Simulation summary

crystal  space group  method  vibrational free energy at 50 K [meV per atom]  vibrational free energy at 100 K [meV per atom]  vibrational free energy at 200 K [meV per atom]  vibrational free energy at 298 K [meV per atom]  vibrational free energy at 600 K [meV per atom]  vibrational free energy at 1000 K [meV per atom]
orthorhombic Ga₅P₃Te₂S  Pmm2, orthorhombic  r2SCAN  37  34  16  -11  -137  -363
tetragonal MoCs₂BrCl₅  I4mm, tetragonal  r2SCAN+U+rVV10  24  17  -9  -47  -206  -477
monoclinic VMg₃O₄  P2/c, monoclinic  r2SCAN+U  72  72  67  56  -14  -162
tetragonal AlInZnS₄  I4̄, tetragonal  r2SCAN  43  40  24  0.0  -117  -330
cubic Al₅CuSe₈  F4̄3m, cubic  r2SCAN  36  33  16  -10  -134  -358
trigonal ordered Ba₀.₅Sr₀.₅ZnOSe  P3m1, trigonal  r2SCAN  35  31  11  -19  -152  -388
La3AuO6  P2/m  r2SCAN  52  50  37  15  -90  -286
tetragonal MgNaSb  P4/nmm, tetragonal  r2SCAN+rVV10  26  21  -1  -35  -181  -436
orthorhombic yttrium molybdate  Pbcn, orthorhombic  r2SCAN  68  64  51  29  -73  -263
cubic ordered Zr₀.₁₂₅Ti₀.₈₇₅N  Fm3̄m, cubic  r2SCAN  71  70  64  51  -25  -180
fluorite-type platinum dialuminide  -  r2SCAN  39  36  20  -5  -124  -341
orthorhombic CdSiAsP  I2₁2₁2₁, orthorhombic  r2SCAN  42  38  21  -5  -126  -345
tetragonal SmPS₄  I4₁/acd, tetragonal  r2SCAN  46  43  27  2  -114  -325
monoclinic NiNb₂Se₂S₄  C2/m, monoclinic  r2SCAN+rVV10  42  39  26  2  -111  -320
monoclinic AuYBaTe₃  P2₁/m, monoclinic  r2SCAN+rVV10  14  5  -30  -76  -262  -570
CuMnVO4  Cmcm  r2SCAN+U  61  59  46  26  -74  -261